First-principles data

formula; system; functional; result
gaseous BH3(NMe3); name: trihydrido(trimethylamine)boron; ωB97M-V//ωB97X-D3(BJ); cation relaxation energy (E_relaxed − E_neutral geometry) -1.45 eV
gaseous RuH2F2; name: difluorodihydridoruthenium; ωB97M-V//ωB97X-D3(BJ); "energy of the optimised, rearranged cation relative to the vertically ionised molecule -1.96 eV; E(anion, optimized) − E(anion, neutral geometry) -0.53 eV"